Calculated properties

melt-quenched amorphous InGaZnO4 (quench rate 3 K/ps), O atom (bonded to 2 Ga and 2 Zn; 2.41 Å from the defect) at interstitial H (charge -1; as H on metal; nearest metals Ga at 1.6 Å, Zn at 2.0 Å, Zn at 2.4 Å, Ga at 3.1 Å and Zn at 3.1 Å) / LAK on r2SCAN geometries (remark: such values missed their lab check; a learned potential made the glass; usually not the lowest form at this charge) / quadrupole coupling C_Q of ¹⁷O 4.95 MHz